MACE-MPA-0+D3(BJ) (machine-learned potential) predicts that triclinic HfSi2GeO8 (P-1) has an isotropic shear modulus μ (Hill approximation) of 149.1 GPa, a Young's modulus (Voigt–Reuss–Hill average) of 373.9 GPa, a highest zone-center phonon frequency of the computed cell of 872.3 cm^-1, an excess enthalpy over a mechanical mixture of C2/m Hf3GeO8 and C2/m Si3GeO8 of 57.93 meV/atom, an isotropic Poisson ratio (VRH) of 0.254 and a longitudinal wave velocity of the polycrystalline aggregate of 8.353 km s⁻¹.
PET-MAD-S 1.6+D3(BJ) (machine-learned potential) gives monoclinic Zn4S2SeTe (Cm) an isotropic shear modulus μ (Hill approximation) of 30.69 GPa and a Young's modulus (Voigt–Reuss–Hill average) of 79.65 GPa.
MACE-MPA-0 (machine-learned potential) gives triclinic Hg2MgZn3Se6 (P1) an isotropic shear modulus μ (Hill approximation) of 18.41 GPa, a Young's modulus (Voigt–Reuss–Hill average) of 48.94 GPa, a highest zone-center phonon frequency of the computed cell of 263.3 cm^-1 and an excess enthalpy over a mechanical mixture of Imm2 HgZn2Se3 and Imm2 HgMg2Se3 of 4.521 meV/atom.
GFN1-xTB (tight binding) gives monoclinic Ti6CN5 (P2/m) an isotropic shear modulus μ (Hill approximation) of 108.6 GPa, a Young's modulus (Voigt–Reuss–Hill average) of 283.2 GPa and an isotropic Poisson ratio (VRH) of 0.304.
PET-OMat-S (machine-learned potential) gives rhombohedral PbSnSSe (R3m) an isotropic shear modulus μ (Hill approximation) of 13.88 GPa, a Young's modulus (Voigt–Reuss–Hill average) of 37.00 GPa, a single-crystal elastic constant C11 of 67.54 GPa, a single-crystal elastic constant C12 of 26.43 GPa, a single-crystal elastic constant C13 of 27.90 GPa and a single-crystal elastic constant C33 of 41.57 GPa.
PET-OMat-S+D3(BJ) (machine-learned potential) gives trigonal Cd6MgHg5S6Te6 (P31m) an isotropic shear modulus μ (Hill approximation) of 12.51 GPa, a Young's modulus (Voigt–Reuss–Hill average) of 34.39 GPa, a highest zone-center phonon frequency of the computed cell of 289.7 cm^-1, an excess enthalpy over a mechanical mixture of P3m1 CdHgSTe and P3m1 CdMgSTe of 15.39 meV/atom, an isotropic Poisson ratio (VRH) of 0.374 and a longitudinal wave velocity of the polycrystalline aggregate of 3.177 km s⁻¹.
PET-OMat-S (machine-learned potential) predicts that PdNi3 (P4/mmm) has an isotropic shear modulus μ (Hill approximation) of 76.68 GPa, a Young's modulus (Voigt–Reuss–Hill average) of 202.2 GPa, a single-crystal elastic constant C11 of 298.7 GPa, a single-crystal elastic constant C12 of 105.5 GPa, a single-crystal elastic constant C13 of 160.2 GPa and a single-crystal elastic constant C33 of 226.7 GPa.
SevenNet-l3i5 (machine-learned potential) gives Bi5SbAs6 (Cm) an isotropic shear modulus μ (Hill approximation) of 9.13 GPa, a Young's modulus (Voigt–Reuss–Hill average) of 24.53 GPa, a highest zone-center phonon frequency of the computed cell of 197.2 cm^-1 and an excess enthalpy over a mechanical mixture of C2/m SbAs and C2/m BiAs of 0.404 meV/atom.
DFT (PBE) predicts that monoclinic In2S2Se (C2) has an isotropic shear modulus μ (Hill approximation) of 19.65 GPa, a Young's modulus (Voigt–Reuss–Hill average) of 53.68 GPa, an isotropic Poisson ratio (VRH) of 0.366, a longitudinal wave velocity of the polycrystalline aggregate of 4.249 km s⁻¹, an isotropic aggregate VS of 1.954 km s⁻¹ and a θD from the mean sound velocity of 227.1 K.
PET-OMAD-S (machine-learned potential) gives monoclinic Sn4S6TeSe (Cm) an isotropic shear modulus μ (Hill approximation) of 24.48 GPa, a Young's modulus (Voigt–Reuss–Hill average) of 60.37 GPa, a highest zone-center phonon frequency of the computed cell of 297.2 cm^-1, an excess enthalpy over a mechanical mixture of Ima2 Sn2S3Se and Ima2 Sn2S3Te of 0.596 meV/atom, an isotropic Poisson ratio (VRH) of 0.233 and a longitudinal wave velocity of the polycrystalline aggregate of 3.764 km s⁻¹.
PBE+D3(BJ) gives monoclinic MgZnCl4 (C2/m) an isotropic shear modulus μ (Hill approximation) of 11.99 GPa and a Young's modulus (Voigt–Reuss–Hill average) of 30.63 GPa.
DFT (PBEsol) predicts that zincblende zinc monoxide has an isotropic shear modulus μ (Hill approximation) of 39.80 GPa, a Young's modulus (Voigt–Reuss–Hill average) of 109.4 GPa, a single-crystal elastic constant C11 of 171.1 GPa, a single-crystal elastic constant C12 of 132.2 GPa and a single-crystal elastic constant C44 of 64.00 GPa. When ZnO (P63mc) is measured, the Young's modulus is 125 GPa (ceramic, approximate, extrapolated to zero porosity, ultrasonic velocity). When ZnO (zincite, P63mc) is measured, the shear modulus is 44.2 GPa (polycrystal, 298 K, 99% dense, ultrasonic interferometry).
Stillinger-Weber (force field) predicts that trigonal Zn4SSeTe2 (P3m1) has an isotropic shear modulus μ (Hill approximation) of 34.13 GPa, a Young's modulus (Voigt–Reuss–Hill average) of 90.41 GPa, a single-crystal elastic constant C11 of 153.0 GPa, a single-crystal elastic constant C12 of 75.24 GPa, a single-crystal elastic constant C13 of 53.08 GPa and a single-crystal elastic constant C33 of 117.1 GPa.
SevenNet-0 (machine-learned potential) predicts that monoclinic Sc3InGaN5 (Cm) has an isotropic shear modulus μ (Hill approximation) of 100.4 GPa, a Young's modulus (Voigt–Reuss–Hill average) of 257.3 GPa and a highest zone-center phonon frequency of the computed cell of 562.1 cm^-1.
SevenNet-l3i5 (machine-learned potential) gives monoclinic LiCuO2 (C2/m) an isotropic shear modulus μ (Hill approximation) of 37.21 GPa, a Young's modulus (Voigt–Reuss–Hill average) of 97.87 GPa, an isotropic Poisson ratio (VRH) of 0.315, a longitudinal wave velocity of the polycrystalline aggregate of 5.628 km s⁻¹, an isotropic aggregate VS of 2.924 km s⁻¹ and a θD from the mean sound velocity of 455.6 K.
TPSS gives antiperovskite Ca3SnO (Pm-3m) (remark: doubtful) an isotropic shear modulus μ (Hill approximation) of 46.67 GPa, a Young's modulus (Voigt–Reuss–Hill average) of 109.7 GPa, a single-crystal elastic constant C11 of 107.8 GPa, a single-crystal elastic constant C12 of 30.62 GPa, a single-crystal elastic constant C44 of 53.01 GPa and an isotropic Poisson ratio (VRH) of 0.175.
MACE-MPA-0 (machine-learned potential) gives tetragonal MgZn4O5 (I-4) an isotropic shear modulus μ (Hill approximation) of 42.35 GPa, a Young's modulus (Voigt–Reuss–Hill average) of 114.3 GPa, a single-crystal elastic constant C11 of 171.3 GPa, a single-crystal elastic constant C12 of 96.07 GPa, a single-crystal elastic constant C13 of 112.1 GPa and a single-crystal elastic constant C33 of 155.6 GPa.
PET-MAD-S 1.6 (machine-learned potential) predicts that monoclinic Ti3IrSi4 (Pm) has an isotropic shear modulus μ (Hill approximation) of 75.24 GPa, a Young's modulus (Voigt–Reuss–Hill average) of 192.6 GPa and an isotropic Poisson ratio (VRH) of 0.280.
PET-MAD-S 1.6 (machine-learned potential) gives orthorhombic Mo2WAl (Imm2) an isotropic shear modulus μ (Hill approximation) of 107.0 GPa, a Young's modulus (Voigt–Reuss–Hill average) of 272.9 GPa, a highest zone-center phonon frequency of the computed cell of 361.7 cm^-1, an excess enthalpy over a mechanical mixture of Immm Mo3Al and Immm W3Al of 3.159 meV/atom, an isotropic Poisson ratio (VRH) of 0.276 and a longitudinal wave velocity of the polycrystalline aggregate of 5.666 km s⁻¹.
MACE-MPA-0 (machine-learned potential) predicts that trigonal Sn3CSi20 (P3m1) has an isotropic shear modulus μ (Hill approximation) of 36.71 GPa, a Young's modulus (Voigt–Reuss–Hill average) of 94.59 GPa, a single-crystal elastic constant C11 of 130.6 GPa, a single-crystal elastic constant C12 of 51.93 GPa, a single-crystal elastic constant C13 of 42.04 GPa and a single-crystal elastic constant C33 of 136.8 GPa.
EAM (force field) gives monoclinic AgCuAl (C2/m) (remark: doubtful: it relaxed to a cell whose proportions differ from the given one's by over 8%) an isotropic shear modulus μ (Hill approximation) of 38.41 GPa and a Young's modulus (Voigt–Reuss–Hill average) of 104.3 GPa.
DFT (PBE) gives rhombohedral Y2Pt2BiSb (R3m) (remark: doubtful) an isotropic shear modulus μ (Hill approximation) of 42.61 GPa, a Young's modulus (Voigt–Reuss–Hill average) of 110.9 GPa, a single-crystal elastic constant C11 of 149.8 GPa, a single-crystal elastic constant C12 of 64.93 GPa, a single-crystal elastic constant C13 of 63.87 GPa and a single-crystal elastic constant C33 of 151.2 GPa.
Stillinger-Weber (force field) gives cubic Zn4TeSe3 (P-43m) an isotropic shear modulus μ (Hill approximation) of 32.85 GPa, a Young's modulus (Voigt–Reuss–Hill average) of 85.56 GPa, a highest zone-center phonon frequency of the computed cell of 323.5 cm^-1, an excess enthalpy over a mechanical mixture of F-43m ZnTe and F-43m ZnSe of 17.43 meV/atom, an isotropic Poisson ratio (VRH) of 0.302 and a longitudinal wave velocity of the polycrystalline aggregate of 4.657 km s⁻¹.
PET-OMat-S (machine-learned potential) predicts that tetragonal Sr2CaAsBr3 (P4/mmm) has an isotropic shear modulus μ (Hill approximation) of 19.97 GPa, a Young's modulus (Voigt–Reuss–Hill average) of 49.76 GPa, a highest zone-center phonon frequency of the computed cell of 154.9 cm^-1, an excess enthalpy over a mechanical mixture of Pm-3m Ca3AsBr3 and Pm-3m Sr3AsBr3 of 14.77 meV/atom, an isotropic Poisson ratio (VRH) of 0.246 and a longitudinal wave velocity of the polycrystalline aggregate of 4.002 km s⁻¹.